Task: estimate the r2SCAN+rVV10 result for Re9CN2 [P-62m].
Answer: average DOS within approximately ±0.4 eV of the Fermi level 0.423 states/eV per atom

Task: estimate the AM05 result for HfVO4 [I4_1md, #109].
Answer: average DOS within approximately ±0.4 eV of the Fermi level 0.376 states/eV per atom, spin polarization P close to the Fermi level 92.18 % and highest spin moment of any atom 0.984 μ_B